Simulation summary

We ran HSE06 on r2SCAN geometries on an O atom (bonded to 2 In, 1 Ga and 1 Zn; 2.99 Å from the defect) at an O vacancy holding two H (charge 0; as two H on metals; the missing O was bonded to 2 In and 2 Zn; nearest metals In at 1.9 Å, In at 2.2 Å, Zn at 2.3 Å, Zn at 2.3 Å and Ga at 3.4 Å) in low-density amorphous InGaZnO4 (5.24 g/cm³) (remark: such values missed their lab check; a learned potential made the glass) and found that its oxygen-17 quadrupolar coupling C_Q is -2.78 MHz.